First-principles data

We ran r2SCAN meta-GGA on BaRuP(101) surface (P4/nmm, No. 129) (7.4 Å film) and found that its average nearest-neighbor distance is 2.573 Å, its z_max − z_min of the slab's atomic positions is 6.328 Å and its minimum atomic pair distance r_min is 2.290 Å.
When Ti2Ru3Sb2(11-20) surface (R3m, No. 160) (10.9 Å film) is calculated with HSE06 hybrid DFT, the CBM depth below vacuum is 3.87 eV.
When NbRu3Co2Al4(110) surface (P4mm, No. 99) (8.5 Å film) is calculated with BEEF-vdW (remark: doubtful: it includes the strain energy of another functional's geometry), the specific surface energy is 2.14 J/m^2.
When Fe2CoPdNi2 (C2/m, No. 12) is calculated with DFT (PBEsol), the frequency of the lowest Γ-point optical mode (negative values denote imaginary frequencies) is 123.0 cm^-1.
We ran v2-sregTM on EuCoRuSi2 (I-4m2) and found that its net spin moment is 1.35 Bohr magnetons per atom.
When CoCrAs2(100) surface (Pmn2_1, No. 31) (5.2 Å film) is calculated with DFT-LDA (remark: doubtful: it includes the strain energy of another functional's geometry), the specific surface energy is 1.59 J/m^2.
When NiF3(11-20) surface (R-3, No. 148) (4.8 Å film) is calculated with vdW-DF (remark: doubtful: it includes the strain energy of another functional's geometry), the specific surface energy is 0.76 J/m^2.
We ran HSE06 hybrid DFT on the (110) surface of RhAuGa3 (C2/m) (8.7 Å film) and found that its N(E) within ~0.2 eV of E_F is 0.264 states/eV per atom.
We ran MACE-MPA-0 (machine-learned potential) on MgZn4O5 (R3m, No. 160) and found that its bulk modulus B_0 is 127 GPa.
We ran DFT (PBEsol) on the (11-20) surface of Mg2Cd2Se3Te (R3m) (6.5 Å film) and found that its CBM depth below vacuum is 3.74 eV.
We ran DFT (PBEsol) on Zr2ZnN(100) surface (Cmcm, No. 63) (6.5 Å film) (remark: doubtful: the cells may differ in a second way, such as a distortion that only some of them made, so their differences needn't come from the stated change) and found that its work function φ is 3.46 eV.
When YAgSn (P6_3mc, No. 186) is calculated with SevenNet-0 (machine-learned potential), the heat of formation is -0.64 eV/atom.
We ran r2SCAN meta-GGA on the point defect Cu(Mg) in Mg2SnGeN4 (Pmn2_1, No. 31) (1 in 8) and found that its total spin magnetic moment of the cell is 1 Bohr magnetons and its largest on-site spin moment is 0.530 Bohr magnetons.
When ScPt4Au (F-43m, No. 216) is calculated with MACE-MPA-0 (machine-learned potential), the ν_H is 0.351, the longitudinal wave speed c_L in a polycrystal is 3.914 km/s, the polycrystalline transverse sound velocity is 1.874 km/s and the Debye temperature Θ_D from the average sound velocity is 242.2 K.
Experiment gives undoped ZnS (8H, P63mc) a band gap of 3.83 eV. We ran SCAN0 on Zn-site vanadium (site 2 of 4) in 8H-ZnS (1 in 24) (remark: doubtful: the run may have ended in a false, metastable or unconverged electronic or spin state) and found that its calculated largest eigenvalue gap in the neighborhood of the Fermi level is 2.099 eV and its calculated electronic gap between occupied and empty levels is 0.000 eV.
We ran r2SCAN+rVV10 on CaLa4Zn5 (P4/mmm, No. 123) and found that its heat of formation is -0.30 eV/atom.
We ran DFT (PBEsol) on the point defect Ba(Cs) (10-fold site) in CsPH (P1, No. 1) (1 in 12) and found that its calculated largest eigenvalue gap in the neighborhood of the Fermi level is 1.702 eV and its calculated electronic gap between occupied and empty levels is 0.000 eV.
Experiment gives undoped CdSe (α, P63mc) a band gap of 1.74 eV (298 K). We ran r2SCAN meta-GGA on the neutral point defect V(Cd) (site 1 of 3) in CdSe (R3m, No. 160) (42-atom cell) and found that its calculated largest eigenvalue gap in the neighborhood of the Fermi level is 1.187 eV and its calculated electronic gap between occupied and empty levels is 0.000 eV.
When K2SCl6 (Fm-3m, No. 225) is calculated with HSE06 hybrid DFT, the lattice parameter a is 9.853 Å, the crystallographic density D_x is 2.242 g/cc, the average nearest-neighbor distance is 2.563 Å and the average Cl nearest-neighbor distance is 2.299 Å.
We ran DFT (PBEsol) on a neutral O vacancy (site 3 of 4) in Cs2V5O13 (I4mm) (40-atom cell) (remark: doubtful: the moment doesn't fit the electron count, so bands are partly filled on this k-mesh) and found that its total spin magnetic moment of the cell is 3.398 Bohr magnetons and its largest on-site spin moment is 1.106 Bohr magnetons.
We ran HSE06 hybrid DFT on KO (Cmce, No. 64) and found that its calculated energy band gap is 3.97 eV.
When Ni3Sb2As2(010) surface (P2_1/c, No. 14) (12.7 Å film) is calculated with HISS, the calculated energy band gap is 0.00 eV.
We ran DFT-LDA on VMo2(001) surface (C2/m, No. 12) (13.1 Å film) (remark: doubtful: it includes the strain energy of another functional's geometry) and found that its specific surface energy is 3.30 J/m^2.
We ran r2SCAN+SOC on Nb3WMo2(001) surface (Imma, No. 74) (20.3 Å film) and found that its work function φ is 4.59 eV.
We ran r2SCAN+rVV10 on the point defect S(Br) (site 2 of 3) in CuFeBr3I (P1, No. 1) (1 in 12) and found that its total spin magnetic moment of the cell is 1 Bohr magnetons and its largest on-site spin moment is 3.760 Bohr magnetons.
When the neutral point defect Sn(Mn) in Mn2Pt9Sn (P4/mmm, No. 123) (24-atom cell, from the pure elements) is calculated with DFT (PBEsol), the defect formation enthalpy ΔH_f is -0.08 eV.
When the point defect Ni(Pt) in L12 Fe3Pt (1 in 8) is calculated with r2SCAN meta-GGA, the substitution energy E_sub is 0.81 eV.
We ran PET-OMat-S (machine-learned potential) on Fe2RuNi2Cu (C2) and found that its bulk modulus B_0 is 143 GPa.
We ran HSE03 on Sc5PtAu4(101) surface (P4/mmm, No. 123) (13.2 Å film) (remark: doubtful: it includes the strain energy of another functional's geometry) and found that its specific surface energy is 1.48 J/m^2.
When the (100) surface of W3Mo (I4/mmm) (6.7 Å film) is calculated with DFT (PBEsol), the specific surface energy is 3.54 J/m^2.
We ran DFT (PBEsol) on the (010) surface of PtNi2 (C2/m) (7.3 Å film) and found that its average nearest-neighbor distance is 2.495 Å, its z_max − z_min of the slab's atomic positions is 5.501 Å and its minimum atomic pair distance r_min is 2.485 Å.
When the (010) surface of Rb2Li2PbO4 (C2/m) (3.4 Å film) is calculated with HSE06 hybrid DFT, the calculated E_g (direct) is 3.267 eV.